First-principles data

Within rVV10, ScTiBr6 (R-3) is found to have a net magnetization of 0.12 Bohr magnetons per atom.
Mn3ScS4 (R-3m) was studied in r2SCAN, where its net magnetization equals 0.00 Bohr magnetons per atom.
MnFe5Si2 (P-4m2) was studied in r2SCAN (remark: doubtful: it relaxed to a cell whose proportions differ from the given one's by over 8%), where its net magnetization equals 1.80 Bohr magnetons per atom.
Within PBEsol, CoPtAl2 (P21) (+1.5% uniaxial strain along [100], other dimensions held) is found to have a net magnetization of 0.17 Bohr magnetons per atom.
VMnO4 (Pmc2_1) was studied in HSE06, where its net magnetization equals 0.67 Bohr magnetons per atom.
MnCu3Se2S2 (Cmm2) was studied in optB88-vdW, where its net magnetization equals 0.25 Bohr magnetons per atom.
Within r2SCAN, Co7Pd (P-6m2) (-0.5% biaxial strain in the (10-10) plane) is found to have a net magnetization of 1.61 Bohr magnetons per atom.
Within r2SCAN, MnFe15 (Pm-3m) is found to have a net magnetization of 2.74 Bohr magnetons per atom.
Within AM05, V2Pd3Pt3 (Pmmm) (on the lattice of Nb2Pd3Pt3) is found to have a net magnetization of 0.14 Bohr magnetons per atom.
NbCr2TiO8 (C222) was studied in HSE06, where its net magnetization equals 0.42 Bohr magnetons per atom.
Within WC, YFe2S6 (P-31m) is found to have a net magnetization of 0.00 Bohr magnetons per atom.
ZnMnLa2As2S2 (P-4m2) was studied in MVS, where its net magnetization equals 0.00 Bohr magnetons per atom.
In the lab, Mn3Ge (D0_22, I4/mmm) at ambient pressure shows a saturation moment per atom of 0.23 μB (298 K, composition Mn3.4Ge). Mn3Ge (P6_3/mmc) (at 4 GPa) was studied in r2SCAN (remark: doubtful: the run may have ended in a false, metastable or unconverged electronic or spin state), where its net magnetization equals 1.41 Bohr magnetons per atom.
Within PBEsol+SOC, CoSmGe (P4/nmm) is found to have a net magnetization of 2.00 Bohr magnetons per atom.
As measured, unstrained Mn4N (Pm-3m) has a saturation moment per atom of 0.2 μB. Mn4N (Pm-3m) (+0.8% uniaxial strain along [111]) was studied in r2SCAN, where its net magnetization equals 2.81 Bohr magnetons per atom.
MnNaSi2O6 clinopyroxene (spins alternating (001) planes) was studied in HSE06, where its net magnetization equals 0.00 Bohr magnetons per atom.